Compound & Space group & Method & Result \\
\hline
KAgCu2Cl4 & No. 23 & r²SCAN+rVV10 & field gradient Vzz (Cu) -7.86 ×10²¹ V/m²; field gradient's asymmetry (Cu) 0.32; quadrupole coupling size (Cu) 41.8 MHz; highest NQR line (Cu) 21.3 MHz; field gradient Vzz (Cl) 7.81 ×10²¹ V/m²; field gradient's asymmetry (Cl) 0.89 \\
Al2SiS & I-42d & DFT-r2SCAN & field gradient Vzz (Al) -5.17 ×10²¹ V/m²; field gradient's asymmetry (Al) 0.46; quadrupole coupling size (Al) 18.3 MHz; highest NQR line (Al) 5.30 MHz; field gradient Vzz (Si) -0.23 ×10²¹ V/m²; field gradient's asymmetry (Si) 0.00 \\
SrNiCuSi & P-6m2 & DFT-r2SCAN & field gradient Vzz (Ni) 4.76 ×10²¹ V/m²; field gradient's asymmetry (Ni) 0.00; quadrupole coupling size (Ni) 18.7 MHz; highest NQR line (Ni) 9.33 MHz; field gradient Vzz (Cu) 7.66 ×10²¹ V/m²; field gradient's asymmetry (Cu) 0.00 \\
La3Rh2Pd2Ge4 & No. 71 & DFT-r2SCAN & field gradient Vzz (Rh) -0.58 ×10²¹ V/m²; field gradient's asymmetry (Rh) 0.04; field gradient Vzz (Pd) 18.2 ×10²¹ V/m²; field gradient's asymmetry (Pd) 0.24; quadrupole coupling size (Pd) 291 MHz; highest NQR line (Pd) 86.2 MHz \\
C4H10CdN6OS2 & P2/c & r²SCAN+rVV10 & field gradient Vzz (S) 21.3 ×10²¹ V/m²; field gradient's asymmetry (S) 0.49; quadrupole coupling size (S) 35.8 MHz; highest NQR line (S) 18.6 MHz \\
GaSbS & No. 36 & r²SCAN+rVV10 & field gradient Vzz (Ga) -7.85 ×10²¹ V/m²; field gradient's asymmetry (Ga) 0.61; quadrupole coupling size (Ga) 32.4 MHz; highest NQR line (Ga) 17.2 MHz; field gradient Vzz (Sb) -11.4 ×10²¹ V/m²; field gradient's asymmetry (Sb) 0.64 \\
Sr3TaP4 & No. 62 & r²SCAN+rVV10 & field gradient Vzz (Ta) 14.1 ×10²¹ V/m²; field gradient's asymmetry (Ta) 0.61; quadrupole coupling size (Ta) 1082 MHz; highest NQR line (Ta) 223 MHz \\
Sc6Rh7Al16 & No. 225 & DFT-r2SCAN & field gradient Vzz (Sc) 4.80 ×10²¹ V/m²; field gradient's asymmetry (Sc) 0.00; quadrupole coupling size (Sc) 25.6 MHz; highest NQR line (Sc) 5.48 MHz \\
NaFe3Cl12 & No. 161 & r²SCAN+U+rVV10 & field gradient Vzz (Na) -0.44 ×10²¹ V/m²; field gradient's asymmetry (Na) 0.00; quadrupole coupling size (Na) 1.11 MHz; highest NQR line (Na) 0.555 MHz; field gradient Vzz (Fe) 2.21 ×10²¹ V/m²; field gradient's asymmetry (Fe) 0.83 \\
Tl4Y3PuSe8 & No. 166 & r²SCAN+rVV10 & field gradient Vzz (Y) 1.00 ×10²¹ V/m²; field gradient's asymmetry (Y) 0.27 \\
Na2NbS3 & No. 2 & DFT-r2SCAN & field gradient Vzz (Nb) 4.51 ×10²¹ V/m²; field gradient's asymmetry (Nb) 0.59; quadrupole coupling size (Nb) 34.9 MHz; highest NQR line (Nb) 5.65 MHz \\
Hf2Rh2Sn & P4/mbm & DFT-r2SCAN & field gradient Vzz (Hf) 25.2 ×10²¹ V/m²; field gradient's asymmetry (Hf) 0.50; quadrupole coupling size (Hf) 2055 MHz; highest NQR line (Hf) 429 MHz; field gradient Vzz (Rh) 8.18 ×10²¹ V/m²; field gradient's asymmetry (Rh) 0.99 \\
ScVMn4 & No. 160 & DFT-r2SCAN & field gradient Vzz (Sc) -1.65 ×10²¹ V/m²; field gradient's asymmetry (Sc) 0.00; quadrupole coupling size (Sc) 8.77 MHz; highest NQR line (Sc) 1.88 MHz; field gradient Vzz (V) -0.46 ×10²¹ V/m²; field gradient's asymmetry (V) 0.00 \\
SrY2Te4 & No. 62 & r²SCAN+rVV10 & field gradient Vzz (Sr) 0.88 ×10²¹ V/m²; field gradient's asymmetry (Sr) 0.34; quadrupole coupling size (Sr) 6.48 MHz; highest NQR line (Sr) 1.07 MHz \\
ZrTiMoO6 & Pc & r²SCAN+U & field gradient Vzz (Zr) 6.93 ×10²¹ V/m²; field gradient's asymmetry (Zr) 0.28; quadrupole coupling size (Zr) 29.5 MHz; highest NQR line (Zr) 8.71 MHz; field gradient Vzz (Ti) 2.33 ×10²¹ V/m²; field gradient's asymmetry (Ti) 0.46 \\
K4MgPu3O12 & No. 229 & r²SCAN+U & field gradient Vzz (K) -0.185 ×10²¹ V/m²; field gradient's asymmetry (K) 0.50; quadrupole coupling size (K) 0.269 MHz; highest NQR line (K) 0.140 MHz; field gradient Vzz (Mg) 0.00 ×10²¹ V/m² \\
Mo3S3Br & No. 148 & DFT-r2SCAN & field gradient Vzz (Mo) 4.13 ×10²¹ V/m²; field gradient's asymmetry (Mo) 0.08; quadrupole coupling size (Mo) 2.20 MHz; highest NQR line (Mo) 0.659 MHz; field gradient Vzz (S) -3.85 ×10²¹ V/m²; field gradient's asymmetry (S) 0.54 \\
C11H11BrS3Si & No. 2 & r²SCAN+rVV10 & field gradient Vzz (Si) 2.16 ×10²¹ V/m²; field gradient's asymmetry (Si) 0.17; field gradient Vzz (Br) 76.7 ×10²¹ V/m²; field gradient's asymmetry (Br) 0.06; quadrupole coupling size (Br) 573 MHz; highest NQR line (Br) 287 MHz \\
TiZn6 & No. 166 & DFT-r2SCAN & field gradient Vzz (Ti) -3.30 ×10²¹ V/m²; field gradient's asymmetry (Ti) 0.00; quadrupole coupling size (Ti) 19.7 MHz; highest NQR line (Ti) 4.23 MHz \\
La2Cu4AuGa3 & No. 115 & DFT-r2SCAN & field gradient Vzz (La) -4.48 ×10²¹ V/m²; field gradient's asymmetry (La) 0.29; quadrupole coupling size (La) 22.3 MHz; highest NQR line (La) 4.74 MHz \\
Sr2Cu & No. 12 & DFT-r2SCAN & field gradient Vzz (Cu) -2.87 ×10²¹ V/m²; field gradient's asymmetry (Cu) 0.53; quadrupole coupling size (Cu) 15.3 MHz; highest NQR line (Cu) 8.00 MHz \\
C14H20N2O4 & C2/c & r²SCAN+rVV10 & field gradient Vzz (N) -5.05 ×10²¹ V/m²; field gradient's asymmetry (N) 0.60; quadrupole coupling size (N) 2.50 MHz; highest NQR line (N) 2.25 MHz \\
GeTeSe & No. 11 & r²SCAN+rVV10 & field gradient Vzz (Se) 8.23 ×10²¹ V/m²; field gradient's asymmetry (Se) 0.73 \\
BiMgTi(PO4)3 & No. 161 & DFT-r2SCAN & field gradient Vzz (P) 3.22 ×10²¹ V/m²; field gradient's asymmetry (P) 0.70 \\